{"formula": "ordered Si₀.₅Ge₀.₅", "sg": "Fmmm, no. 69", "xc": "DFT (PBEsol)", "remark": "doubtful", "near-Fermi-level density of states (DOS, window half-width ≈ 0.4 eV) [states/eV per atom]": 0.350}
{"formula": "antimony sulphoiodide", "sg": "Pnma, no. 62", "case": "Te_I, on 1 of 8 sublattice sites", "xc": "PBE+D3(BJ)", "cell spin magnetic moment [μ_B]": 0.998, "largest on-site spin moment [μ_B]": 0.337}
{"formula": "aluminium antimonide", "sg": "Cmcm, no. 63", "case": "(110) surface, d_slab = 16.7 Å", "xc": "PET-OMat-S (machine-learned potential)", "surface formation energy [J/m2]": 0.31}
{"formula": "TaW3S4Se4", "sg": "P3m1", "case": "In substituting for W (site 3 of 3), 1 in 9", "xc": "DFT-LDA", "remark": "doubtful: it includes the strain energy of another functional's geometry", "energy of substitution [eV]": 4.34}
{"formula": "ZnCu", "sg": "R-3m, no. 166", "case": "neutral Zn_Cu, Cu-rich case, periodic cell with 32 atoms", "xc": "PET-MAD-S 1.6 (machine-learned potential)", "formation enthalpy [eV]": 0.26}
{"formula": "alpha-quartz silicon(IV) oxide", "sg": "P3₂21, no. 154", "case": "(0001) surface, d_slab = 9.2 Å", "xc": "DFT-LDA", "remark": "doubtful: it includes the strain energy of another functional's geometry", "surface formation energy [J/m2]": 2.60, "measured": "SiO2 (quartz, P3121): mean surface energy = 0.78 J/m² (powder)"}
{"formula": "ordered GaSe₀.₅S₀.₅", "sg": "P-6m2, no. 187", "xc": "DFT-LDA", "volume [Å3/atom]": 22.2}
{"formula": "digold trioxide", "sg": "Fdd2, no. 43", "case": "(010) surface, d_slab = 9.6 Å", "xc": "DFT (PBEsol)", "surface formation energy [J/m2]": 1.31}
{"formula": "C49 TiSi2", "sg": "Cmcm", "xc": "r2SCAN meta-GGA", "near-Fermi-level density of states (DOS, window half-width ≈ 0.4 eV) [states/eV per atom]": 0.257}
{"formula": "ordered W₀.₅Mo₀.₅O₃", "sg": "P4mm, no. 99", "case": "Nb_W, on 1 of 4 sublattice sites", "xc": "DFT (PBE)", "unit-cell parameter a [Å]": 5.346, "unit-cell parameter c [Å]": 4.093, "mean distance between the dopant and its 5 nearest neighbours [Å]": 1.943, "ΔV/V (per-atom volumes) [%]": 1.199}
{"formula": "YScTa2O8", "sg": "P2", "xc": "r2SCAN meta-GGA", "remark": "doubtful", "electron effective mass m* [m_0]": 1.88}
{"formula": "TaSi₄C₅", "sg": "P3m1, no. 156", "xc": "GFN1-xTB (tight binding)", "near-Fermi-level density of states (DOS, window half-width ≈ 0.4 eV) [states/eV per atom]": 0.228}